ωB97M-V/SMD//B3LYP-D4 with no outer waters predicts that the aqueous equilibrium [MoO3(OH)]⁻ + C2H5NO2 ⇌ [MoO3(C2H4NO2)(H2O)]⁻ (ligand, in any protonation state: glycinate) (remark: not checked against measurements, and ωB97M-V/SMD's mean absolute error on binding constants is 8.1 log units) has a logarithmic equilibrium constant log K at 25 °C of -1.5 and a standard Gibbs free energy of reaction at 25 °C of 8.7 kJ/mol.
harmonic transition-state theory on RPBE//rev-vdW-DF2 gives the reaction CH3N(C)CH2CNCH2* → CH3N(C)CH2CNCH* + H* on Co(0001) a log₁₀ of the forward rate constant k_f (s⁻¹) at 200 °C of 7.9, a log₁₀ of the forward rate constant k_f (s⁻¹) at 300 °C of 8.9, a log₁₀ of the forward rate constant k_f (s⁻¹) at 400 °C of 9.5 and a log10 of the backward rate constant in site⁻¹ s⁻¹ at 300 °C and unit coverages of 7.6.
r2SCAN+rVV10//rev-vdW-DF2 gives the reaction CH₃CH(CH₃)NC* + O* → CH₃CH(CH₂)NC* + OH* on the Ni(111) surface (remark: the same calculation in rev-vdW-DF2 missed its lab check) an E_TS − E_IS, with the reactants adsorbed separately as the initial state of 1.40 eV.
DFT-r2SCAN predicts that an In atom (bonded to 5 O; 3.42 Å from the defect) at interstitial H (charge -1; as a hydroxyl; nearest metals In at 2.6 Å, In at 2.6 Å, In at 3.2 Å, Ga at 3.2 Å and In at 3.3 Å) in amorphous InGaO_x (In/Ga = 3/1) (remark: such values missed their lab check, which had only other elements; a learned potential made the glass; it may ionize in a larger cell; metals trap two of the electrons, and in HSE06 such forms are almost never as stable as charge +1) has an indium-115 quadrupolar coupling C_Q of 193 MHz and an electric-field-gradient (EFG) asymmetry η of 0.56.